Calculated properties

## tetragonal rutile SnO₂, N–N defect pair (NO–NO), charge +2, spin 1, about C1 symmetry, nucleus: Sn with 6 O at 2.04 to 2.07 Å, 4.58 Å from the atom with the most spin
DD-PBE0 on HSE06 geometries results
remark: the isotropic part lacks core polarization
isotropic ¹¹⁹Sn hyperfine coupling constant A_iso: 13.8 MHz
A_dip(¹¹⁹Sn) (A∥ = A_iso + 2A_dip): 0.47 MHz